Calculated properties

When thermal ALD of ruthenium films on Ru(10-11) from the cyclohexadiene complex Ru(chd)(CO)3 with HCOOH as the second reactant (doses: 10 Pa for 2 s then 100 Pa for 10 s, with 5 s purges, chd: 1,3-cyclohexadiene) is calculated with a mean-field microkinetic model on RPBE//rev-vdW-DF2 (worse than guessing on published processes) (remark: this model missed its lab check; the precursor already loosens a ligand as it lands; the model has no sink for the precursor's carbon, so any that stays limits growth; unlimited, CVD-like growth from an endless supply of gas, with solid C favoured; not yet steady), the net Ru atom uptake per ALD cycle at 300 °C is 150 atoms/nm².